Simulation summary

Crystal; Space group; Case; Method; Ionization potential [eV]
Ga4AlAs4Sb; R3m; (11-20) surface, 8.1 Å film; r2SCAN+rVV10; 5.17